DFT-r2SCAN predicts that the (100) facet of MgGa (Cmcm, orthorhombic) (9.8-Å-thick slab) has a surface formation energy of 0.85 J m-2. DFT-r2SCAN predicts that the (110) facet of HfFeIrGa (F-43m, cubic) (4.3-Å-thick slab) has a surface formation energy of 1.78 J m-2.